GGA-PBEsol gives triclinic BeCl₅CsMg (P1, #1) a formation energy per atom of -1.79 eV/atom.
MS2 predicts that tetragonal CuGa₃P₂Te₂ (P4̄m2, #115) has a volume per atom of 23.1 Å³/atom.
r2SCAN meta-GGA predicts that LiZnH3 (R-3c) has a hole effective mass (harmonic mean over directions) of 2.243 m_e and a max. Γ phonon freq. (computed cell) of 1701 cm-1.
r2SCAN meta-GGA predicts that orthorhombic Ba₃Ca₄Sb₄Sr (Amm2, #38) has a max. Γ phonon freq. (computed cell) of 219.2 cm-1 and a SrCaSb–BaCaSb mixing energy (I4/mmm endmembers as reference) of 5.202 meV atom⁻¹.
GGA-PBEsol predicts that BaAu2In2 (I4/mmm) (remark: without LO-TO splitting) has a highest Γ-point phonon frequency of 139 cm-1.
r2SCAN meta-GGA predicts that KSe (P63/mmc) (remark: doubtful) has a total (electronic + ionic) dielectric constant of 6.4.
r2SCAN meta-GGA predicts that orthorhombic K₂O₂Pt (Cmc2₁, #36) (remark: doubtful) has a m_e* of 1.89 m_e.
PET-OMat-S (machine-learned potential) gives Al4N3As (Cm) a volume per atom of 13.3 Å³/atom.
PBE0 gives tetragonal AsO₈VY₂ (I4̄m2, #119) a theoretical band gap of 5.83 eV.
HISS predicts that FeIr7 (Fm-3m) (at 10 GPa) (remark: not the ground state) has a theoretical band gap of 0.00 eV.
SevenNet-l3i5 (machine-learned potential) gives rhombohedral ordered Cd₀.₄Hg₀.₆Te (R3m, #160) (-1% (0001) biaxial strain) a lowest optical phonon frequency at Γ (imaginary shown as negative) of 16.70 cm-1.
r2SCAN meta-GGA predicts that trigonal KSTl (P3m1, #156) has a volume per atom of 32.0 Å³/atom.